compound  symmetry  case  theory  remark  result
zinc-blende aluminium phosphide  -  As_Al center, charge state +2, free-carrier scattering neglected, defect concentration 1 × 10²⁰ cm⁻³  HSE06 (partly with r²SCAN force constants) + T-matrix and Boltzmann transport  the same calculation in r2SCAN missed its lab check on dopants that give free carriers  κ_lat at 300 K with the defects modeled as pure mass disorder 60.9 W/m·K
4H-SiC  P63mc  Al on Si's site, 4H polytype, hexagonal (h) Si site, charge -1, no free-carrier scattering, 1e20 defects/cm³  r²SCAN + T-matrix and Boltzmann transport  this method missed its lab check on dopants that give free carriers; the defect's scattering is probably a little low  phonon thermal conductivity normal to the c-axis at 300 K 411 W/m·K; κ_L ∥ c at 300 K 339 W/m·K
zinc-blende GeSi  F-43m  Ga on Si's site, ordered model, charge -1, no free-carrier scattering, 1e20 defects/cm³  r²SCAN + T-matrix and Boltzmann transport  this method missed its lab check on dopants that give free carriers; the real, disordered material conducts heat much less well  κ_lat at 300 K with the defects modeled as pure mass disorder 92.3 W/m·K; κ_L (300 K, defect IFC perturbation only) 107 W/m·K
zinc-blende gallium antimonide  F-43m  Si_Sb center, charge state -1, free-carrier scattering neglected, defect concentration 1 × 10²⁰ cm⁻³  r²SCAN + T-matrix and Boltzmann transport  this method missed its lab check on dopants that give free carriers  κ_lat at 300 K with the defects modeled as pure mass disorder 27.9 W/m·K
zinc-blende gallium(III) arsenide  -  C_Ga center, charge state -1, free-carrier scattering neglected, defect concentration 1 × 10²⁰ cm⁻³  PBEsol (partly with r²SCAN force constants) + T-matrix and Boltzmann transport  the same calculation in r2SCAN missed its lab check on dopants that give free carriers; the defect's scattering is probably a little low; from a small supercell, whose images affect the defect strongly; the force constants are rough  κ_lat at 300 K with boundary scattering (L = 20 nm) 5.01 W/m·K; κ_lat at 300 K with boundary scattering (L = 100 nm) 9.54 W/m·K; κ_lat at 300 K with boundary scattering (L = 1000 nm) 16.1 W/m·K
magnesia  Fm-3m  Li_Mg center, charge state -1, free-carrier scattering neglected, defect concentration 1 × 10²⁰ cm⁻³  PBEsol (partly with r²SCAN force constants) + T-matrix and Boltzmann transport  the same calculation in r2SCAN missed its lab check on dopants that give free carriers; the defect's scattering is probably a little low  κ_lat at 300 K with boundary scattering (L = 20 nm) 18.4 W/m·K; κ_lat at 300 K with boundary scattering (L = 100 nm) 30.0 W/m·K; κ_lat at 300 K with boundary scattering (L = 1000 nm) 40.6 W/m·K
wurtzite aluminum nitride  P63mc  vacant N lattice site, defects of charge +3 at 1×10²⁰ cm⁻³, no scattering by free electrons or holes, mean over crystal directions  PBEsol (partly with r²SCAN force constants) + T-matrix and Boltzmann transport  the same calculation in r2SCAN missed its lab check on dopants that give free carriers; the defect's scattering is probably a little low; a lower structure may have been missed; this charge state may not be the stable one  κ_lat at 300 K with boundary scattering (L = 20 nm) 24.2 W/m·K; κ_lat at 300 K with boundary scattering (L = 100 nm) 46.1 W/m·K; κ_lat at 300 K with boundary scattering (L = 1000 nm) 76.9 W/m·K
ZnInGaO4  R3m  Ca on Ga's site, ordered model, charge -1, no free-carrier scattering, averaged over directions  r²SCAN + T-matrix and Boltzmann transport  this method missed its lab check on dopants that give free carriers; the defect's scattering is probably a little low; the real, disordered material conducts heat much less well  lattice thermal conductivity at 300 K for a defect concentration of 1 × 10¹⁷ cm⁻³ 24.8 W/m·K; lattice thermal conductivity at 300 K for a defect concentration of 1 × 10¹⁸ cm⁻³ 24.7 W/m·K; 300 K lattice thermal conductivity at a defect density of 1E19 cm-3 24.4 W/m·K; lattice contribution to the thermal conductivity at 300 K with 1 × 10²⁰ defects per cm³ 22.1 W/m·K; phonon thermal conductivity at 300 K and a defect density of 1 × 10²¹ cm⁻³ 15.1 W/m·K
zinc-blende indium(III) phosphide  F-43m  Au_In center, charge-neutral, N↑ − N↓ = 2  PBEsol (partly with r²SCAN force constants) + T-matrix and Boltzmann transport  the same calculation in r2SCAN missed its lab check; leaves out scattering by the defect's spin or reorientation; rough, as it's largely extrapolated to long waves; from a small supercell, whose images affect the defect strongly; sensitive to a small gap between the defect's levels  phonon thermal conductivity at 300 K and a defect density of 1 × 10²¹ cm⁻³ 4.66 W/m·K
diamond-cubic germanium  -  Cd_Ge center, charge state -2, free-carrier scattering neglected, defect concentration 1 × 10²⁰ cm⁻³  HSE06 (partly with r²SCAN force constants) + T-matrix and Boltzmann transport  the same calculation in r2SCAN missed its lab check on dopants that give free carriers  κ_lat at 300 K with boundary scattering (L = 20 nm) 6.66 W/m·K; κ_lat at 300 K with boundary scattering (L = 100 nm) 12.6 W/m·K; κ_lat at 300 K with boundary scattering (L = 1000 nm) 21.2 W/m·K
wurtzite beryllia  -  H_i center, defects of charge -1 at 1×10²⁰ cm⁻³, no scattering by free electrons or holes, mean over crystal directions  HSE06 (partly with r²SCAN force constants) + T-matrix and Boltzmann transport  the same calculation in r2SCAN missed its lab check on dopants that give free carriers; the defect's scattering is probably a little low  LTC at 300 K with the defect modelled as massless and altering only the interatomic force constants 209 W/m·K
diamond cubic Si  Fd-3m  interstitial Pt, neutral  r²SCAN + T-matrix and Boltzmann transport  this method missed its lab check; rough, as an atom is too loosely held to be harmonic  lattice thermal conductivity at 300 K for a defect concentration of 1 × 10¹⁷ cm⁻³ 163 W/m·K; lattice thermal conductivity at 300 K for a defect concentration of 1 × 10¹⁸ cm⁻³ 153 W/m·K; 300 K lattice thermal conductivity at a defect density of 1E19 cm-3 119 W/m·K; lattice contribution to the thermal conductivity at 300 K with 1 × 10²⁰ defects per cm³ 50.9 W/m·K